Simulation summary

| compound | space group | case | theory | electron effective mass [electron masses] |
|---|---|---|---|---|
| rhombohedral ordered PbTe0.5Se0.5 | R-3m | - | HSE06 with spin-orbit coupling where it matters, over all directions | 0.06 |
| orthorhombic Ga2SrAs2O7 | Pnma | carriers: electrons | HSE06 with spin-orbit coupling where it matters, over all directions | 1.32 |
| orthorhombic ordered Mg0.5Zn0.5S | Pna2_1 | - | HSE06 with spin-orbit coupling where it matters, over all directions | 0.25 |
| spinel zinc gallate | Fd-3m | - | HSE06 with spin-orbit coupling where it matters, over all directions | 0.28 |
| α-quartz-type gallium orthoarsenate | P3_121 | - | HSE06 with spin-orbit coupling where it matters, over all directions | 0.44 |
| InAlTe3 | Cc | - | HSE06 with spin-orbit coupling where it matters, over all directions | 0.31 |
| monoclinic BaB2S4 | Cc | - | HSE06 with spin-orbit coupling where it matters, over all directions | 1.33 |
| Ca6Sn2O | Fm-3m | - | HSE06 with spin-orbit coupling where it matters, over all directions | 0.19 |
| rhombohedral ordered ZnSe0.8S0.2 | R3m | - | HSE06 with spin-orbit coupling where it matters, over all directions | 0.16 |
| orthorhombic Ga2InN3 | Cmc2_1 | - | HSE06 with spin-orbit coupling where it matters, over all directions | 0.17 |
| chalcopyrite zinc germanium arsenide | - | - | HSE06 with spin-orbit coupling where it matters, over all directions | 0.06 |
| InGaN2 | I-42d | - | HSE06 with spin-orbit coupling where it matters, over all directions | 0.13 |
| triclinic Sn5O10P2 | P-1 | - | HSE06 with spin-orbit coupling where it matters, over all directions | 0.87 |
| zinc silicate phase IV | - | - | HSE06 with spin-orbit coupling where it matters, over all directions | 0.38 |
| monoclinic Ga2MgGeO6 | P2_1/c | carriers: electrons | HSE06 with spin-orbit coupling where it matters, over all directions | 0.33 |
| rock-salt MgSe | Fm-3m | - | HSE06 with spin-orbit coupling where it matters, over all directions | 0.29 |